Computed values

An O atom (neighbours Ga at 1.87 Å (which has 4 O), Zn at 1.90 Å (4 O), Zn at 1.91 Å (4 O)) in amorphous InGaZnO4 of low density (5.24 g/cm³) (defect-free, quenched sample 4) was studied in r²SCAN ΔSCF (remark: not checked against measurements; a learned potential made the glass), where its O 1s BE shift vs. mean O BE of the defect-free film equals 0.10 eV. Within RPBE//r²SCAN+rVV10, the reaction Hf* + 4 F* + HNMe2(g) → Hf vacancy + HfF3(NMe2)(g) + HF(g) at a top Hf atom (originally bonded to already come out onto the surface, 6.3 Å from its site, and has 6 F) on fluorinated (-111) surface of monoclinic HfO2 with 18.3 F atoms per nm² (on a reconstructed surface, cell area 1.31 nm²) (remark: r2SCAN+rVV10 missed its lab check on which materials etch; the surface has many rebuilt forms, and lower ones may exist; the surface is metastable, as it has a lower form) is found to have an overall reaction energy per atom removed of 2.21 eV. Within r²SCAN+rVV10, the band of the skeletal bend at C bonded to two C and N (mixed with the skeletal bend at CH bonded to two C and Ru; the 3rd highest in wavenumber of 3 such; one mode per cell) at the reacting site after the step aniline → NHPh* + H* (aniline dissociates at a bond to H) on uncovered (0001) face of ruthenium (A_cell = 1.0 nm²) (remark: not checked against measurements; the product may have lower forms) is found to have a per-cell infrared absorption intensity for light polarized normal to the surface of 0.3 km/mol. Within DD-PBE0 on HSE06 geometries, the Au_Si–B_Si pair in diamond cubic elemental silicon (charge 0, spin 1, about C1 symmetry, nucleus: Si with 4 Si at 2.35 to 2.36 Å, 6.81 Å from the atom with the most spin) (remark: the ground state is unsure; the isotropic part lacks core polarization) is found to have a ²⁹Si isotropic hf coupling (Axx + Ayy + Azz)/3 of -9.57 MHz and a ²⁹Si anisotropic HFCC A_aniso (A∥ = A_iso + 2A_aniso) of -2.04 MHz. Within r²SCAN on r²SCAN+rVV10 geometries, an unsupported 2-cation-layer ZrO2 (001) slab cleaved from the tetragonal P42/nmc phase (indexed in a 3.6 × 3.6 × 5.2 Å basis, double-sided H2O adsorption, 2 per side per 26 Å² cell) (remark: the same calculation in r2SCAN+rVV10 missed its lab check; the film left that phase as it relaxed, and what it became depends on the search) is found to have an integral adsorption energy per H2O, starting from the uncovered film (negative for exothermic uptake) of -1.202 eV. HfCl4 adsorbed on a full inhibitor layer of HCOOH (bound by HCOOH + OH* → CHO2* + H2O; 4.1 per nm²), less one molecule per cell, on amorphous SiO2 surface bearing 4.1 OH groups per nm² (lateral cell area 1.45 nm², under 10 Pa of gas) was studied in transition-state theory on HSE06-D3(BJ)//r²SCAN+rVV10 (remark: not checked against measurements; one patch of a glass that a learned potential made; the slab has a lower form; with estimated vibrations), where its log10 θ_mol,eq (fractional, non-reactive) at 250 °C equals -3.3. Ti(OiPr)4 adsorbed on TiN(111), with a full layer of O in the places of the next N, and H on one O in three (molecular adsorption, coverage 0.62 nm⁻²) was studied in r²SCAN+rVV10 (remark: an idealized termination), where its closest bonding distance of adsorbate Ti to surface O equals 2.19 Å, its shortest H-bond distance r(H···O), surface-donated equals 1.43 Å, its largest Ti-O bond length change upon adsorption equals 0.097 Å and its largest C-O bond length change upon adsorption equals 0.027 Å. The band of the symmetric N-C stretch of CH3 bonded to N (mixed with the rock of CH3 bonded to N; 3 modes per cell) at the reacting site after the step N-H* + Hf(NMe2)4 → N-Hf(NMe2)3* + HNMe2 on β-Si3N4(0001) with 6.0 NH2/nm² and 6.0 NH/nm² (A_cell = 1.5 nm²) was studied in DFT-PBEsol (remark: such values missed their lab check in r2SCAN+rVV10; the product may have lower forms), where its intensity-weighted ⟨ν̃_harm⟩ equals 966 1/cm.